Calculated properties

We ran optB88-vdW//rev-vdW-DF2 on Si-terminated tetragonal WSi2(112) with 9.6 H per nm² preadsorbed plus a further adsorbed H atom (A = 1.24 nm²) (remark: the same calculation in rev-vdW-DF2 missed its lab check on clean surfaces; the layer rearranges into a higher form than its reference, and a lower one may exist) and found that its formation energy relative to H2(g) is 0.02 eV and its change in adsorption energy relative to the clean surface (positive = weaker binding) is 0.60 eV.
When H in an interstitial position adjacent to the In vacancy in zincblende InP (charge -1, spin 1/2, about Cs symmetry, nucleus: P with 4 In at 2.56 to 2.57 Å, 4.05 Å from the atom with the most spin) is calculated with HSE06 hybrid DFT (remark: the isotropic part lacks core polarization), the isotropic hfcc a(³¹P) is 29.9 MHz and the ³¹P dipolar HFC A_dip (A∥ = A_iso + 2A_dip) is 14.9 MHz.
We ran r2SCAN+rVV10 on the band of the scissor of NH2 bonded to Si (5 modes per cell) at the reacting site before the step Ru(dmbd)(CO)3 → Ru(dmbd)(CO)2* + CO (dmbd = 2,3-dimethylbutadiene) on β-Si3N4(0001) with 6.0 NH2 and 6.0 NH per nm² (1.5 nm² cell) (remark: such values missed their lab check in r2SCAN+rVV10) and found that its mean harmonic wavenumber weighted by IR intensity is 1532 1/cm and its ω_harm (D in place of H) is 1151 1/cm.
When P penetration into CoSi2(110) (Co/Si termination) (P coverage 1.2 × 10¹⁴ cm⁻², on-surface → subsurface (to 2.15 Å depth), lowest-energy site for each) is calculated with r2SCAN+rVV10 on rescaled rev-vdW-DF2 geometries (remark: not checked against measurements; the saddle leads to a state with a displaced host atom), the overall energy barrier without zero-point correction is 3.90 eV.
We ran HSE06+D3(BJ) on the oxygen vacancy (V_O) close to the interface of SnO(001) with amorphous Al2O3 (within a-Al2O3, 2.6 Å beyond interface 2, first shell of 3 Al) (remark: one site in one model; this method missed its lab check) and found that its isotropic part of the 27Al hyperfine tensor at the atom with the largest spin, charge state +1 is 662.2 MHz.
We ran DD-PBE0 on HSE06 geometries on substitutional Mg on the Si site adjacent to substitutional Al on the Si site in 4H-CSi (4H host, -1 charge state, spin-1 center at hexagonal and quasi-cubic Si sites, symmetry close to Cs) (remark: such values missed their lab check; not corrected for spin contamination) and found that its axial ZFS D_SS from the spin-spin interaction alone is 1679 MHz and its spin-spin ZFS parameter abs(E_SS) is 383 MHz.
When F trapped at a vacancy of Al in Ti2AlN (space group P63/mmc) (F next to 3 Ti) is calculated with r2SCAN meta-GGA (remark: not checked against measurements), the ZPE-uncorrected E_bind(F_i–vacancy) with attraction taken as positive is 2.05 eV and the E_bind(F_i–vacancy) incl. ZPE (attraction positive) is 2.03 eV.
When a Ga atom (bonded to 4 O; 2.44 Å from the defect) at interstitial H (charge -1; as a hydroxyl; nearest metals Ga at 2.4 Å, Ga at 2.5 Å, Ga at 2.6 Å, Ga at 2.6 Å and Ga at 2.9 Å) in a-Ga2O3 is calculated with LAK on r2SCAN geometries (remark: such values missed their lab check; a learned potential made the glass; metals trap two of the electrons; includes a lasting rearrangement of the glass), the ⁷¹Ga quadrupole coupling constant (C_Q) is -16.8 MHz.